amorphous In0.46Ga0.27Zn0.27O1.36 by DFT (r2SCAN) (remark: a learned potential made the glass) -> DC dielectric constant 14.0
amorphous Sb13In6Se81 by DFT (r2SCAN) (remark: a learned potential made the glass) -> DC dielectric constant 14.5
amorphous Ta0.51Zn0.29Nb0.2O2.065 by DFT (r2SCAN) (remark: a learned potential made the glass) -> DC dielectric constant 18.5
amorphous SiMgBOxNy (Si:Mg:B = 55:25:20, O:N = 45:55) by DFT (r2SCAN) (remark: a learned potential made the glass) -> DC dielectric constant 7.48
amorphous Ta0.69Zn0.16Ti0.15O2.185 by DFT (r2SCAN) (remark: a learned potential made the glass) -> DC dielectric constant 19.8
amorphous Hf0.54Zr0.46O2 by DFT (r2SCAN) (remark: a learned potential made the glass) -> DC dielectric constant 20.3
amorphous Si0.42Al0.23Zr0.23B0.12O1.825 by DFT (r2SCAN) (remark: a learned potential made the glass) -> DC dielectric constant 6.95
amorphous Si0.28Te0.72 by DFT (r2SCAN) (remark: a learned potential made the glass) -> DC dielectric constant 10.6